Simulation summary

## CH₃ adlayer on the Si-terminated MoSi₂(112) surface (tetragonal phase), slab cell with a surface area of 1.24 nm²
r²SCAN+rVV10//rev-vdW-DF2 results
remark: not checked against measurements; the surface itself rearranges
coverage-averaged adsorption energy at 6.5/nm², per adsorbate, negative when stable: -2.31 eV
coverage-averaged adsorption energy at 8.1/nm², per adsorbate, negative when stable: -2.15 eV
coverage-averaged adsorption energy at 9.7/nm², per adsorbate, negative when stable: -1.95 eV
coverage-averaged adsorption energy at 10.5/nm², per adsorbate, negative when stable: -1.85 eV
coverage-averaged adsorption energy at 12.9/nm², per adsorbate, negative when stable: -1.34 eV

## ethylbenzene-covered Mo(321), 1.67 nm² cell, PhEt: ethylbenzene
rev-vdW-DF2 results
remark: not checked against measurements; a forced packing, past saturation
coverage-averaged adsorption energy at 3.0/nm², per adsorbate, negative when stable: -1.59 eV

## AlCl-covered Ru(0001), slab cell with a surface area of 1.02 nm²
rev-vdW-DF2 results
remark: not checked against measurements; at best metastable in rev-vdW-DF2
coverage-averaged adsorption energy at 11.8/nm², per adsorbate, negative when stable: -2.91 eV

## adlayer of COD on Rh(111), 1.57 nm² cell, cod: 1,5-cyclooctadiene
RPBE//rev-vdW-DF2 results
remark: not checked against measurements
coverage-averaged adsorption energy at 0.6/nm², per adsorbate, negative when stable: -0.03 eV
coverage-averaged adsorption energy at 1.3/nm², per adsorbate, negative when stable: 0.13 eV
coverage-averaged adsorption energy at 1.9/nm², per adsorbate, negative when stable: 0.24 eV
coverage-averaged adsorption energy at 2.5/nm², per adsorbate, negative when stable: 0.29 eV
coverage-averaged adsorption energy at 3.2/nm², per adsorbate, negative when stable: 0.26 eV

## molecularly adsorbed 1,3-cyclohexadiene on Ir (211), 1.09 nm² cell, chd: 1,3-cyclohexadiene
rev-vdW-DF2 results
remark: not checked against measurements; a forced packing, past saturation
coverage-averaged adsorption energy at 3.7/nm², per adsorbate, negative when stable: -1.84 eV

## surface-bound CO on the mixed Co/Si-terminated (110) plane of CoSi₂, slab cell with a surface area of 1.21 nm²
r²SCAN+rVV10//rev-vdW-DF2 results
remark: not checked against measurements
coverage-averaged adsorption energy at 9.9/nm², per adsorbate, negative when stable: -1.50 eV
coverage-averaged adsorption energy at 10.7/nm², per adsorbate, negative when stable: -1.37 eV

## C₆H₆(ads) layer on C49-TiSi₂(021) (Si-term., a < c < b), slab cell with a surface area of 1.36 nm²
r²SCAN+rVV10//rev-vdW-DF2 results
remark: not checked against measurements
coverage-averaged adsorption energy at 0.7/nm², per adsorbate, negative when stable: -0.51 eV
coverage-averaged adsorption energy at 1.5/nm², per adsorbate, negative when stable: -0.51 eV
coverage-averaged adsorption energy at 2.2/nm², per adsorbate, negative when stable: -0.50 eV
coverage-averaged adsorption energy at 2.9/nm², per adsorbate, negative when stable: -0.50 eV

## an adlayer of AlCl on Al-terminated Al3Ti(110), 1.4 nm² cell
optB88-vdW//rev-vdW-DF2 results
remark: not checked against measurements; the surface itself rearranges
coverage-averaged adsorption energy at 8.6/nm², per adsorbate, negative when stable: -1.82 eV
coverage-averaged adsorption energy at 11.4/nm², per adsorbate, negative when stable: -1.60 eV